| Compound | Symmetry | Case | Theory | Remark | Result |
|---|---|---|---|---|---|
| Hf2TaSe3Te3 | P3m1 | neutral Te interstitial (Te_i), 36-atom supercell | LDA | doubtful: a reported test of magnetic order or of stability may not show what is said of it | density of states within about 0.4 eV of the Fermi level 0.331 states/eV per atom |
| La4Hf3O12 | R-3 | - | GGA-PBEsol | - | formation energy -3.64 eV per atom |